Calculated properties

Q: What does HSE06 on r2SCAN geometries give for an O atom (bonded to 2 Ga and 1 Zn; 3.28 Å from the defect) at interstitial H (charge -1; as H on metal; nearest metals Zn at 1.6 Å, Zn at 1.7 Å, Zn at 2.5 Å, Zn at 2.9 Å and Zn at 3.1 Å) in amorphous InGaZnO4 of low density (5.53 g/cm³) (remark: such values missed their lab check; a learned potential made the glass; usually not the lowest form at this charge; includes a lasting rearrangement of the glass)?
A: The electric quadrupole coupling constant C_Q of the O-17 nucleus is 5.06 MHz.

Q: What does DFT-r2SCAN give for an O atom (bonded to 1 In, 1 Ga and 1 Zn; 1.67 Å from the defect) at interstitial H (charge -1; as a hydroxyl; nearest metals Ga at 2.4 Å, Zn at 2.6 Å, In at 2.7 Å, In at 2.7 Å and Zn at 3.0 Å) in In-Ga-Zn oxide (amorphous, 1:3:6 metal atomic ratio) (remark: such values missed their lab check; a learned potential made the glass; metals trap two of the electrons, and in HSE06 such forms are almost never as stable as charge +1)?
A: The electric quadrupole coupling constant C_Q of the O-17 nucleus is -4.68 MHz and the quadrupolar asymmetry is 0.63.

Q: What does LAK on r2SCAN geometries give for an O atom (bonded to 2 In and 2 Zn; 2.92 Å from the defect) at interstitial H (charge +1; as a hydroxyl; nearest metals Zn at 2.4 Å, In at 2.5 Å, Zn at 2.6 Å, In at 2.6 Å and In at 2.7 Å) in a-In-Zn-O (cation ratio In:Zn = 1:1) (remark: such values missed their lab check; a learned potential made the glass)?
A: The electric quadrupole coupling constant C_Q of the O-17 nucleus is 2.37 MHz.

Task: estimate the HSE06 on r2SCAN geometries result for an O atom (bonded to 1 In, 1 Ga and 1 Zn; 3.63 Å from the defect) at an O vacancy holding one H (charge -1; as H on metal; the missing O was bonded to 2 In and 1 Zn; nearest metals In at 2.0 Å, Zn at 2.3 Å, In at 2.5 Å, Ga at 2.8 Å and Ga at 3.4 Å) in In-Ga-Zn oxide (amorphous, 3:2:1 metal atomic ratio) (remark: such values missed their lab check; a learned potential made the glass; it may ionize in a larger cell; metals trap two of the electrons, and in HSE06 such forms are almost never as stable as charge +1; the sign means little, as η is near 1).
Answer: electric quadrupole coupling constant C_Q of the O-17 nucleus 3.68 MHz

Q: What does LAK on r2SCAN geometries give for an O atom (bonded to 2 In and 1 Ga; 3.67 Å from the defect) at interstitial H (charge +1; as a hydroxyl; nearest metals In at 2.6 Å, In at 2.8 Å, In at 2.8 Å, In at 3.0 Å and Ga at 3.1 Å) in In-Ga-Zn oxide (amorphous, 2:1:1 metal atomic ratio) (remark: such values missed their lab check; a learned potential made the glass)?
A: The electric quadrupole coupling constant C_Q of the O-17 nucleus is 3.95 MHz.

Task: estimate the LAK on r2SCAN geometries result for an O atom (bonded to 3 Ga; 2.94 Å from the defect) at an O vacancy (charge 0; the missing O was bonded to 3 Ga; nearest metals Ga at 1.5 Å, Ga at 1.7 Å, Ga at 2.2 Å, Ga at 3.3 Å and Ga at 3.5 Å) in a-Ga2O3 (remark: such values missed their lab check; a learned potential made the glass).
Answer: electric quadrupole coupling constant C_Q of the O-17 nucleus 4.80 MHz

Q: What does DFT-r2SCAN give for an O atom (bonded to 2 In and 1 Ga; to 3 In and 1 Ga without the defect; 1.84 Å from the defect) at interstitial H (charge +1; as a hydroxyl; nearest metals In at 2.4 Å, Ga at 2.7 Å, In at 2.7 Å, In at 2.8 Å and In at 2.9 Å) in a-In-Ga-O (cation ratio In:Ga = 3:1) (remark: such values missed their lab check; a learned potential made the glass)?
A: The electric quadrupole coupling constant C_Q of the O-17 nucleus is -3.72 MHz and the quadrupolar asymmetry is 0.77.

Task: estimate the LAK on r2SCAN geometries result for an O atom (bonded to 2 In and 2 Ga; 3.48 Å from the defect) at interstitial H (charge -1; as a hydroxyl; nearest metals Ga at 2.5 Å, In at 2.6 Å, Ga at 2.8 Å, In at 3.2 Å and In at 3.3 Å) in a-In-Ga-O (cation ratio In:Ga = 1:1) (remark: such values missed their lab check; a learned potential made the glass; metals trap two of the electrons, and in HSE06 such forms are almost never as stable as charge +1).
Answer: electric quadrupole coupling constant C_Q of the O-17 nucleus 1.88 MHz